First-principles data

Within PET-OMat-S (machine-learned potential), RuCo2PdSi8 (#160) is found to have a K0 of 141 GPa.

Within DFT (LDA), BaFBr (#129) (lattice fixed to that of BaFCl) is found to have a harmonic mean of the directional hole effective masses of 0.914 m_0.

Within DFT-PBEsol, NbTiSi2 (#65) (remark: doubtful) is found to have a ⟨vF⟩ of 4.145 10⁵ m/s.

chromium(III) nitride (CrN) (#194) was studied in RPBE, where its calculated band gap equals 0.00 eV.

ordered W0.5Mo0.5Se2 (#187) was studied in PBEsol+D3(BJ), where its ε(0) equals 15.0.

Within DFT-r2SCAN, Ni3Au3InSn (Pmm2) is found to have a cell volume per atom of 17.1 Å^3/atom.

Within PET-OMat-S (machine-learned potential), Hf4AlN3 (P63/mmc) is found to have a min. optical phonon freq. at Γ (imag. as negative) of 35.57 cm⁻¹.

Within DFT-r2SCAN, ordered In0.5Ga0.5P0.75As0.25 (#160) is found to have a heat of formation of -0.38 eV per atom.

ordered InSe0.625S0.375 (#156) was studied in r²SCAN+D3(BJ), where its calculated band gap equals 0.75 eV.

Measurements on Gd2O3 (bixbyite, Ia-3) find a band gap of 5.3 eV. Within PBE0, hexagonal Gd2O3 (P-3m1) (remark: doubtful: the step to a band edge, which was taken from another method's bands, may not hold here) is found to have a calculated band gap of 6.33 eV.

Sr2NbWO6 (#83) (under 12 GPa pressure) was studied in DFT (LDA), where its DOS near EF (about ±0.2 eV) equals 0.218 states/eV per atom.

Co2NiAgAl4 (#47) (-1.5% [100] uniaxial strain) was studied in DFT-PBE, where its total magnetic moment per atom equals 0.13 Bohr magnetons per atom.

Within DFT-PBEsol, Cu3Al (#123) is found to have a cell volume per atom of 12.0 Å^3/atom.

Within DFT-PBE, a sheet of Zr2Se3Te is found to have an average distance from each atom to its closest neighbor of 2.723 Å, a thickness excluding van der Waals radii of 3.604 Å, a lattice parameter a of 3.755 Å, a b-axis lattice constant of 6.509 Å and a mean distance between the zirconium site and the 6 closest atoms of 2.779 Å.

Within SCAN, ordered In0.75Ga0.25Se0.5S0.5 (#156) (+4.5% biaxial strain parallel to (0001), zero out-of-plane strain) is found to have a calculated direct band gap of 0.277 eV.

Within DFT-PBE, yttrium orthotantalate (YTaO4) (#119) (remark: doubtful) is found to have an electron band mass of 0.50 m_0.

Within PBE+D3(BJ), ordered In0.5Ga0.5P0.5Sb0.5 (#156) (under 6 GPa pressure) (remark: without LO-TO splitting) is found to have a highest phonon wavenumber at q = 0 (without LO–TO splitting) of 371 cm⁻¹.

TlBi (#166) was studied in DFT-PBEsol, where its heat of formation equals 0.03 eV per atom.

Within Tersoff (force field), carborundum (SiC) (#38) ((001)-plane biaxial strain: +2%) is found to have a ΔE vs. the undeformed cell of 9.855 meV atom⁻¹ and a mean in-plane stress (negative in compression) of 7.205 GPa.

Within DFT-PBEsol, Ni3Al2 (#123) ((001)-plane biaxial strain: +1.5%) (remark: doubtful) is found to have a maximum site-projected spin moment of 0.132 Bohr magnetons.

ordered Sn0.25Ge0.25Si0.5O2 (#1) ((001)-plane biaxial strain: +1.2%) was studied in DFT-PBEsol (remark: doubtful), where its harmonic mean of the directional hole effective masses equals 3.362 m_0.

An atomically thin sheet of BiSbTe3 was studied in DFT-HSE06 (remark: doubtful), where its CBM depth below vacuum equals 4.17 eV.

Within HSE06@PBE, ordered WS0.5Se1.5 (#31) (+1.8% [100]/[010] shear strain) is found to have a calculated direct band gap of 1.663 eV.

Within PW91, FeIrNi2 (#25) (under 12 GPa pressure) is found to have a total magnetic moment per atom of 0.91 Bohr magnetons per atom.

Within DFT (LDA), Hf2SiN4 (#6) (remark: doubtful) is found to have a harmonic mean of the directional hole effective masses of 1.952 m_0.

Ga2SeS (P63mc) (+1.5% biaxial strain in the (0001) plane, other dimensions held) was studied in DFT-r2SCAN, where its electron band mass equals 0.17 m_0.

Within WC, Cu2Cd3P10 (#160) (-1% [1-100] uniaxial strain) is found to have a harmonic mean of the directional hole effective masses of 0.303 m_0.

Within DFT-PBEsol, NiMn (P4/mmm) (-1.5% uniaxial strain along [001]) is found to have a ⟨ε⊥⟩ of 0.639 %.

In experiments on unstrained MgO (Fm-3m), the band gap is 7.6 eV. MgO (Fm-3m) (+4.5% biaxial strain in the (111) plane, other dimensions held) was studied in DFT-PBEsol, where its calculated direct band gap equals 3.623 eV.

Within DFT-PBE, ordered In0.5Al0.5Sb (#8) (-2% [001] uniaxial strain) is found to have an electron band mass of 0.07 m_0.

ordered GaTe0.25Se0.25S0.5 (#42) (-1% [001] uniaxial strain) was studied in DFT-PBEsol, where its calculated band gap equals 0.00 eV.

Within DFT-PBE, ZrSn2GeSi2N8 (#6) (-4.5% [001] uniaxial strain) is found to have a harmonic mean of the directional hole effective masses of 1.711 m_0, a ΔE vs. the undeformed cell of 7.606 meV atom⁻¹ and a tension-positive uniaxial stress of -3.243 GPa.